Calculated properties

## H-free amorphous silicon oxycarbide with 9 at.% C (Si42C10O64 model), reaction Si-C + NH3 → Si-NH2 + H-C of one molecule with one Si-C bond, at one 2.05 Å bond picked for a low transition state, with the attacked Si bonded to 2 O and 2 C, and the leaving C to 4 Si at angles of 100°, 101° and 113° to the bond
r2SCAN+rVV10 results
remark: this method missed its lab check on reaction energies; the glass is a bond-switching model
energy of the product minus that of the free molecule plus the empty glass: -0.45 eV